DFT results

HSE06 gives Rb6Cl2I3Br (space group C2) (remark: doubtful: it includes the strain energy of another functional's geometry) a ΔH_mix relative to Rb₃ClBr₂ (Immm) and Rb₃ClI₂ (Immm) of 3.129 meV/atom.